[r2SCAN] Si (space group Fd-3m), interstitial La at the perfect 60° dislocation, Burgers vector 1/2⟨110⟩, line along ⟨110⟩, glide plane (111), core structure: glide set, with a 5/7 ring and its core atoms paired along the line, one defect per 15.4 Å of line (remark: this method missed its lab check; the clean dislocation would itself be charged): binding energy to the dislocation in charge state +1 (positive = attractive) = 4.23 eV
[r2SCAN] GaAs (space group F-43m), Ga on As's site at the Ga core of the perfect 60° dislocation, Burgers vector 1/2⟨110⟩, line along ⟨110⟩, glide plane (111), core structure: glide set, with a 5/7 ring and a single period, one defect per 16.0 Å of line (remark: this method missed its lab check in Si; includes the potential of a charged line, which depends on the cell): dislocation binding energy with the Fermi level at the middle of the band gap, positive if attractive, defect charge -1 in the bulk and -2 at the dislocation core = 1.09 eV, binding energy to the dislocation in charge state -1 (positive = attractive) = 0.93 eV, binding energy to the dislocation in charge state -2 (positive = attractive) = 1.14 eV
[HSE06 on r²SCAN geometries] GaP (gallium phosphide) (space group F-43m), P-core undissociated 60° dislocation with In on the Ga site,, Burgers vector 1/2⟨110⟩, line along ⟨110⟩, glide plane (111), core structure: glide set, with a 5/7 ring and a single period, one defect per 15.4 Å of line (remark: the same calculation in r2SCAN missed its lab check in Si): binding energy to the dislocation (positive = attractive) at a Fermi level 0.68 eV above the VBM = 0.54 eV, binding energy to the dislocation (positive = attractive) at a Fermi level 1.51 eV above the VBM = 0.54 eV
[HSE06 on r²SCAN geometries] SiC (silicon carbide) (space group P63mc), V substituting for Si at the C-core vacancy-type Frank partial dislocation, polytype 4H, Burgers vector b = 1/4[0001], line sense ⟨11-20⟩, fault lying in (0001), best core structure located, defects 12.3 Å apart along the core (remark: the same calculation in r2SCAN missed its lab check in Si): binding energy to the dislocation (positive = attractive) at a Fermi level 0.74 eV above the VBM = 1.51 eV, binding energy to the dislocation (positive = attractive) at a Fermi level 2.27 eV above the VBM = 2.05 eV